Computed values

With PET-MAD-S 1.6 (machine-learned potential), we obtain for Pt₅LiAg₂ (I4/mmm) ((001) biaxial strain, ε = +3%) an average volume per atom of 15.6 Å³ per atom.